DFT results

We ran r²SCAN on Sb at the B position (SbB) in cubic BAs (space group F-43m, #216) (spin state with total moment 1 μB for defect charge +1 and 0 μB for defect charge 0) (remark: from an extrapolated curve; such barriers missed their lab check, and real ones can be far lower) and found that its classical hole capture barrier at charge 0 from the configuration coordinate diagram is 0.93 eV.
We ran r2SCAN+rVV10 on the etch step *NiI + *I → NiI2(g) (the Ni is an adatom, and takes I from the terrace) on Ni(111) with its terrace covered by 1.2 I per nm² (0.83 nm² supercell) and found that its Ni-I separation at the saddle point (bond formed in the reaction) is 3.37 Å, its Ni–I separation at the saddle point (shortest of 3 bonds broken in the reaction) is 2.59 Å, its Ni–I separation at the saddle point (longest of 3 bonds broken in the reaction) is 2.64 Å and its minimum possible magnitude of the TS imaginary frequency is 38 cm⁻¹.